crystal  space group  system  method  local magnetic moment on Si in the most stable configuration [μ_B]  ΔV_rel (ground state) [Å3]  d_min(Si-Zr) in the lowest-energy configuration [angstrom]
zirconium  No. 194  silicon diffusion by exchange with a vacancy, occupying the Zr lattice site, associated with a missing Zr atom  DFT (r2SCAN)  0.0  -25.7  2.99